With r2SCAN, we obtain for K$_{2}$NbO$_{6}$Sb [I4/mmm] a formation energy of -2.26 eV per atom.
With r2SCAN+rVV10, we obtain for Br$_{3}$Cl [Pmmn] a formation energy of -0.07 eV per atom.
With r2SCAN, we obtain for CuHg$_{5}$Mg$_{3}$ [I4mm] a formation energy of -0.09 eV per atom.
With r2SCAN, we obtain for scandium carbodiimide [R$\bar{3}$c] a formation energy of -0.86 eV per atom.